Calculated properties

4H-silicon carbide [P6_3mc, hexagonal], substitutional W impurity at the Si site, 4H structure, k site of the Si sublattice, charge state 0, 2S = 2, n_def = 1e20 cm⁻³, isotropic average / PBEsol (partly with r2SCAN force constants) + T-matrix and Boltzmann transport (remark: the same calculation in r2SCAN missed its lab check; leaves out scattering by the defect's spin or reorientation; from a small supercell, whose images affect the defect strongly) / relative reduction in κph (300 K): 71 % / excess thermal resistivity at 300 K: 5.6 m K/kW